Calculated properties

According to HSE06, the C–C complex (CO–CO) in hafnium dioxide (Pca2_1) (charge -1, spin 1/2, on the O site with 4 Hf at a mean 2.18 Å and the O site with 4 Hf at a mean 2.18 Å, about C1 symmetry, nucleus: Hf with 5 O at 2.07 to 2.22 Å and 2 C at 2.14 to 2.18 Å, 2.18 Å from the atom with the most spin) (remark: the electron may be partly the host's own) has a net spin on the atom (in its Voronoi cell) of -0.009 electrons, a net p spin on the atom (in its PAW sphere) of -0.001 electrons and a net d spin on the atom (in its PAW sphere) of -0.010 electrons.
According to rev-vdW-DF2//r2SCAN+rVV10, the removal of one surface atom as W(g) on S-covered W(110) at a coverage of 3.5 S atoms/nm², starting from the clean surface (0.85 nm^2 surface supercell) (remark: not checked against measurements; an upper bound) has a removal energy (at the easiest site found, with any ligands taken from the surface) of 10.00 eV.
At the binary-encounter-Bethe (BEB) theory on Hartree-Fock orbitals with an ωB97M-V threshold level, gaseous Ni(PMe3) (name: (trimethylphosphine)nickel) (remark: not checked against measurements; its ionization threshold is unsure; a ground state's spin is unsure) shows a total electron-impact ionization cross section at 50 eV of 16.0 Å², a total electron-impact ionization cross section at 70 eV of 17.1 Å², a total electron-impact ionization cross section at 100 eV of 17.0 Å², a total electron-impact ionization cross section at 200 eV of 14.2 Å², a total electron-impact ionization cross section at 500 eV of 8.94 Å² and a total electron-impact ionization cross section at 1000 eV of 5.61 Å².
At the HSE06 level, the S–vacancy complex (SGe–VGe) in diamond-cubic germanium (Fd-3m) (at the measured lattice, charge +1, spin 1/2, about Cs symmetry, nucleus: Ge with 3 Ge at 2.47 to 2.54 Å, 3.52 Å from the atom with the most spin, mean of 2 alike) (remark: probably depends on the cell's size; sensitive to the k-mesh; the isotropic part lacks core polarization) shows an isotropic ⁷³Ge hyperfine coupling a of -37.5 MHz and an axial ⁷³Ge hyperfine coupling b (A∥ = a + 2b) of -2.03 MHz.
According to rev-vdW-DF2, the reaction NiCl2* → NiCl* + Cl* on Al/Ni-terminated NiAl(110) precovered with 12.8 H per nm² (0.94 nm² cell) (remark: this method missed its lab check on clean surfaces' barriers; the layer rearranges into a higher form than its reference, and a lower one may exist; the barrier may be too high, as the path starts above the reactants' lowest state; the saddle has no imaginary mode on a rigid slab) has an activation barrier from the adsorbed reactant of 0.46 eV.
At the PBEsol + Kubo-Greenwood level, random substitution of iridium by bromine in iridium (Fm-3m) (mean over directions with stationary atoms, 2.9 defects for every 100 sites of the host lattice) shows a residual resistivity of 14.9 μΩ cm and a residual resistivity per defect concentration of 5.2 μΩ cm per % of sites.
According to r2SCAN+rVV10//rev-vdW-DF2, SiH2Cl2 adsorbed on Si-terminated IrSi(011) (axes b < a < c) precovered with 2.5 CH2CHCH2 per nm² (1.57 nm² cell) (remark: the same calculation in rev-vdW-DF2 missed its lab check on clean surfaces) has an adsorption energy (negative if bound) of -0.39 eV.
According to PBEsol ΔSCF on r2SCAN+rVV10 geometries, a Si atom (bonded to 2 H and 2 Cl, and to 2 N of the surface) of intact adsorbed SiH2Cl2 on AlN(10-10) with one NH2 on each surface Al atom and one H on each surface N atom (at a coverage of 1.08/nm²) (remark: its lab check passed, but had no case like this; partly dissociated, with a bond stretched by over 18%) has a core-level Si 2p3/2 binding energy (from the vacuum level of the adsorbate-free surface, calibrated to one measured line) of 105.02 eV.
According to HSE06, the oxygen vacancy (V_O) close to the interface of ZnO(11-20) with amorphous Al2O3 (in ZnO, 2.3 Å from interface 1, bonded to 4 Zn atoms) (remark: one site in one model; a metastable level; this method missed its lab check) has a transition level above valence band of ZnO (+2/+1) of 2.49 eV, a transition level below conduction band of ZnO (+2/+1) of 0.03 eV, a transition level above valence band of amorphous Al2O3 (+2/+1) of 2.24 eV, a transition level below conduction band of amorphous Al2O3 (+2/+1) of 3.20 eV, a transition level above valence band of ZnO (+1/0) of 1.96 eV and a transition level below conduction band of ZnO (+1/0) of 0.56 eV.
At the r2SCAN level, the vacancy–H complex (V_N–H_i) in β-trisilicon tetranitride (N site, CN = 3 (Si), d_avg = 1.73 Å, M = 0 μB (q = 0), 1 μB (q = -1), metastable at q = -1) (remark: one charge is never the lowest (negative U); from an extrapolated curve; such barriers missed their lab check, and real ones can be far lower) shows a classical capture barrier from the configuration-coordinate curves (electron capture at charge 0) of 0.00 eV.
According to HSE06, H_i defect in amorphous In-Ga-Sn oxide, cation ratio In:Ga:Sn = 4:1:1 (155-atom model no. 1, EF = E_CBM, chemical potential from ½H2) (remark: a learned potential made the glass; the activation energy is too high, to judge by measurements on In-Ga-Zn oxides) has a lowest formation energy plus long-range migration barrier (charge +1) of -0.11 eV.
At the ωB97M-V/SMD//B3LYP-D4 with no outer waters level, the aqueous complexation reaction [Ga(H2O)6]³⁺ + C6H12NO4⁻ = [Ga(C6H12NO4)(H2O)2]²⁺ + 4 H2O (ligand, in any protonation state: bicinate) (remark: this method missed its lab check; the method's mean absolute error on like measurements is 9.3 log units) shows a log10 of the binding constant at 25 °C of 25.0 and a standard Gibbs energy of reaction at 25 °C of -143.0 kJ/mol.
At the r2SCAN level, an H atom (of a hydroxyl; nearest O at 0.972 and 2.17 Å; its O has Zn at 2.06 Å (which has 4 O), In at 2.21 Å (5 O), In at 2.46 Å (6 O)) at an O vacancy holding two H (charge +2; as one H on metal and a hydroxyl; the missing O was bonded to 3 In; nearest metals In at 2.0 Å, In at 2.1 Å, In at 2.3 Å, Zn at 3.4 Å and In at 3.6 Å) in amorphous In-Zn mixed oxide with a molar In-to-Zn ratio of 5:1 (remark: such values missed their lab check, which had only other elements; a learned potential made the glass) shows a quadrupole coupling C_Q of ²H of 0.281 MHz and a field-gradient asymmetry η of 0.06.
At the r2SCAN level, an O atom (bonded to 1 In and 2 Ga; 2.96 Å from the defect) (the lower in shift of 2 such) at an O vacancy (charge +2; the missing O was bonded to 1 In, 2 Ga and 1 Zn; nearest metals In at 2.4 Å, Ga at 2.5 Å, Zn at 2.7 Å, Ga at 2.8 Å and Zn at 3.2 Å) in a-InGaZnO (In:Ga:Zn = 1:4:1) (remark: not checked against measurements; a learned potential made the glass; includes a lasting rearrangement of the glass; without the cell's charged background, about 0.2 eV higher per unit of positive charge; with the core hole its sign may differ) shows an initial-state O 1s binding-energy shift (relative to its element's mean in the defect-free film) of -0.21 eV and an initial-state O 1s binding-energy shift (relative to the same atom without the defect) of 0.20 eV.
At the DD-PBE0 on HSE06 geometries level, Pd on the Si site (PdSi) in zinc-blende SiGe (an ordered alloy, charge -1, spin 1/2, about C1 symmetry, nucleus: Si with 4 Ge at 2.39 to 2.41 Å, 3.91 Å from the atom with the most spin) (remark: not the lowest state that a search found; the ground state is unsure; sensitive to the k-mesh) shows a net spin on the atom (in its Voronoi cell) of 0.027 electrons.
At the r2SCAN + T-matrix and Boltzmann transport level, an interstitial B atom (B_i) in wurtzite gallium mononitride (charge state +1, free-carrier scattering neglected, defect concentration 1 × 10²⁰ cm⁻³, directionally averaged) (remark: this method missed its lab check on dopants that give free carriers; the defect's scattering is probably a little low) shows a lattice thermal conductivity at 300 K (with only the defect's force-constant change, as if it had no mass) of 126 W/(m K).
At the r2SCAN level, Nb/N co-substituted polar orthorhombic ZrO2, Nb at 6.25% of the cation sublattice and N at 3.12% of the anion sublattice (stress-free, single Zr30Nb2O62N2 special quasirandom structure, lowest-barrier path found without constraints for polarization reversal in 32 formula units) (remark: not checked against measurements; its saddle is one of uniform reversal) shows a switching barrier of 34.5 meV per formula unit.
At the rev-vdW-DF2 level, the reaction HCl* → Cl* + H* on Si-terminated PtSi(011) (axes b < a < c) precovered with 10.1 Si per nm² (cell cross-section 1.58 nm^2) (remark: not checked against measurements) shows a reaction energy (each species adsorbed separately) of -1.57 eV.
According to RPBE on rescaled r2SCAN geometries, an excess bromine atom in a-TaN (in one cell, at the highest saddle of the easiest endless path, with nearby atoms Ta 2.44, Ta 2.52, Ta 2.57, N 2.63, N 2.63, N 2.67, N 2.73, N 2.74, Ta 2.93, Ta 3.04 Å away, without zero-point energy) (remark: not checked against measurements; for H in metallic glasses such barriers are mostly above the measured ones; a learned potential made the glass) has an activation energy of permeation (per atom, from Br2 gas) of 5.05 eV.
According to r2SCAN, the Se–H complex (Se_S–H_i) in molybdenite (molybdenum(IV) sulfide) (P6_3/mmc) (2H polytype, at the measured lattice, charge 0, C1 symmetry, atom: the defect's H, with 1 S as neighbours) has a single-atom (Einstein) wavenumber (stiffest axis, with all other atoms held) of 2054 cm-1, a single-atom (Einstein) wavenumber (middle axis, with all other atoms held) of 620 cm-1 and a single-atom (Einstein) wavenumber (softest axis, with all other atoms held) of 532 cm-1.
According to PBEsol ΔSCF on r2SCAN+rVV10 geometries, an O atom (in C3H7O; bonded to C, and to 2 Zn of the surface) of the adsorbed product of the step Ti(OiPr)4 → Ti(OiPr)3* + OiPr* on clean wurtzite ZnO(10-10) (at a coverage of 0.75/nm²) (remark: its lab check passed, but had no case like this; the product may have lower forms) has a core-level O 1s binding energy (from the vacuum level of the adsorbate-free surface, calibrated to one measured line) of 535.86 eV and a core-level O 1s binding-energy shift (relative to the substrate's own line) of 0.24 eV.
According to transition-state theory on rev-vdW-DF2, an individual antimony adatom on the surface of monolayer 1T-HfS2 (remark: the same calculation in r2SCAN+rVV10 missed its lab check on barriers; the prefactor is assumed, and may be tenfold off) has a rate per path of hopping in the easiest direction (25 °C) of 3.3e+09 s⁻¹, a rate per path of hopping in the easiest direction (100 °C) of 1.9e+10 s⁻¹, a rate per path of hopping in the easiest direction (250 °C) of 1.5e+11 s⁻¹ and a rate per path of hopping in the easiest direction (400 °C) of 4.9e+11 s⁻¹.
According to LAK on r2SCAN geometries, a Ga atom (bonded to 6 O; 2.41 Å from the defect) at interstitial H (charge -1; as a hydroxyl; nearest metals Ga at 2.4 Å, In at 2.6 Å, In at 2.7 Å, In at 2.8 Å and In at 2.9 Å) in amorphous In-Ga mixed oxide with a molar In-to-Ga ratio of 3:1 (remark: such values missed their lab check; a learned potential made the glass; metals trap two of the electrons, and in HSE06 such forms are almost never as stable as charge +1; includes a lasting rearrangement of the glass) has a quadrupole coupling C_Q of ⁷¹Ga of 20.3 MHz.
At the r2SCAN level, interstitial H near the a-Y2O3/a-SiO2 interface (5.6 Å into amorphous Y2O3 from interface 2, bonded to 1 O + 1 Y at charge +1 and to 4 Y at charge -2) (remark: one site in one model; a metastable level in HSE06; the H stays a proton, with its electrons on the stack's own atoms; its depth differs with its charge; the same calculation in HSE06 missed its lab check) shows a transition level above valence band of amorphous Y2O3 (0/-1) of 1.01 eV.
According to rev-vdW-DF2 on r2SCAN+rVV10 geometries, one Nb atom on suspended single-layer 1H-MoSe2 with one O substituting for Se on the upper side (remark: not checked against measurements; the highest hop lies on one face, not in the crossing; assumes that the spin changes freely; at its deepest site the atom has taken the place of one Mo, which it pushed off; a lower state that displaces an atom of the sheet isn't counted) has a barrier to pass through the sheet from its deepest site of 1.89 eV.
According to rev-vdW-DF2, an ordered monolayer of the alkyne C10H18 (R-C≡CH → RCC* + ½ H2, R = octyl) on unfunctionalized RuAl(110) (molecules packed at 3.99 per nm², 1 to a cell) (remark: this kind of calculation missed its lab check; r2SCAN+rVV10's magnetism here may be an artefact) has a monolayer thickness (from the uncoated surface's top atom to the molecules', not counting H) of 9.1 Å.
At the r2SCAN level, the Si–Si complex (SiLa–SiLa) in hexagonal lanthanum(III) oxide (P-3m1) (global-minimum configuration found for each charge state) (remark: not checked against measurements) shows a lowest principal value of the elastic dipole (positive if it expands the crystal) (charge 0) of -17.2 eV, a middle principal value of the elastic dipole (positive if it expands the crystal) (charge 0) of -13.8 eV and a highest principal value of the elastic dipole (positive if it expands the crystal) (charge 0) of 0.4 eV.
At the HSE06 on r2SCAN geometries level, thallium-doped Si3Ge (P-4m2) containing 3.8×10²⁰ cm⁻³ of substitutional Tl_Ge (3.12% of that sublattice) (atomically ordered alloy, neutral dopants on a regular lattice, r2SCAN cell of the dopant-free crystal, SOC off) (remark: this method missed its lab check) shows a theoretical change in the band gap (undoped host with as many holes in jellium) of -0.011 eV, an optical effective mass (undoped host with as many holes in jellium) of 0.328 m_e and a unscreened plasma energy (undoped host with as many holes in jellium) of 1.26 eV.
According to r2SCAN with HSE06 band edges, Ru on the Ba site (RuBa) in rhombohedral barium titanium oxide (under the most favourable growth conditions for the dopant, Δμ_Ru = 0 eV and Δμ_Ba = -5.1 eV relative to the elemental phases) (remark: the defect may not keep this charge in a larger cell; not checked against measurements) has a formation energy with Fermi level at valence band top (charge -3) of 13.74 eV.
At the r2SCAN level, a vacancy on the Te sublattice (VTe) in cubic cadmium(II) telluride (global-minimum configuration found for each charge state) (remark: not checked against measurements) shows an isotropic principal value of the elastic dipole (positive if it expands the crystal) (charge +2, Fermi level at the valence band top) of 9.4 eV.
At the r2SCAN on HSE06 geometries level, the Be–vacancy complex (BeB–VN) in h-boron nitride (at the measured lattice, charge +1, spin 1/2, about Cs symmetry, nucleus: B with 3 N at 1.42 to 1.45 Å, 2.53 Å from the atom with the most spin) (remark: this charge is never the stable one) shows a quadrupole coupling eQVzz/h of ¹¹B of 3.71 MHz and a net spin on the atom (in its Voronoi cell) of 0.007 electrons.
At the HSE06-D3(BJ) on r2SCAN+rVV10 geometries level, an antiparallel bilayer of CdI2-type ZnBr2 on SnS2 in AbC CbA stacking (sites lettered from the bottom, anions in capitals, strained to a common lattice) (remark: not checked against measurements; sensitive to the layer spacing, which this method didn't relax) shows an energy relative to AbC AcB stacking of 83.32 meV per unit cell.